r2SCAN run on triclinic Hg2Mo2O7 (space group P-1, No. 2), T = 300 K finished: lattice thermal conductivity (κ_l) along [100] = 2.7 W/mK, lattice thermal conductivity along the b axis = 1.8 W/mK, lattice thermal conductivity along the c axis = 2.5 W/mK
HSE06+SOC run on cubic Mg6SnO8 (space group Fm-3m, No. 225), conduction-band electrons finished: Seebeck coefficient at 900 K and a carrier concentration of 1e+18 cm⁻³ = -504 μV K⁻¹, Seebeck coefficient at 900 K and a carrier concentration of 1e+19 cm⁻³ = -308 μV K⁻¹, Seebeck coefficient at 900 K and a carrier concentration of 1e+20 cm⁻³ = -132 μV K⁻¹
r2SCAN+U run on rhombohedral CoTiF6 (space group R-3, No. 148), T = 600 K finished: wavenumber below which modes carry 50% of the heat in a polycrystal with 100 nm grains = 73 cm⁻¹, wavenumber below which modes carry 90% of the heat in a polycrystal with 100 nm grains = 339 cm⁻¹
r2SCAN run on tetragonal Cd4BeS5 (space group I-4, No. 82) finished: avg. on-site spring constant k of Cd = 97 N/m, avg. on-site spring constant k of Be = 112 N/m, avg. on-site spring constant k of S = 136 N/m